Computed values

Crystal  Symmetry  System  Functional  e²qQ/h for ⁶⁹Ga [MHz]  Voronoi spin population of the atom [electrons]
wurtzite GaN  #186  pair made of Mn replacing Ga and a H interstitial, charge +1, spin 2, about Cs symmetry, nucleus: Ga with 4 N at 1.94 to 1.97 Å, 3.34 Å from the atom with the most spin, mean of 2 alike  r2SCAN on HSE06 geometries  6.86  0.011